Task: estimate the DFT (r2SCAN) result for Ba₆Bi₂SbBr₃ (space group C2/m).
Answer: average distance from Sb to its 6 nearest neighbors 3.429 Å and average distance from Bi to its 6 nearest neighbors 3.463 Å

Q: What does DFT-PBEsol give for In₆P₃SbAs₂ (space group C2/m)?
A: The average distance from Sb to its 6 nearest neighbors is 2.966 Å and the average distance from As to its 6 nearest neighbors is 2.857 Å.

Task: estimate the r²SCAN+D3(BJ) result for BiSb3Se4Te2 (space group Cm).
Answer: average distance from Sb to its 6 nearest neighbors 2.939 Å and average distance from Bi to its 6 nearest neighbors 3.033 Å

Task: estimate the DFT (r2SCAN) result for Sc4PAsSb2 (space group P2/m).
Answer: average distance from Sb to its 6 nearest neighbors 2.918 Å

Q: What does hybrid DFT (HSE06) give for BiSbSe₃ (space group P2₁/m)?
A: The average distance from Sb to its 6 nearest neighbors is 2.910 Å.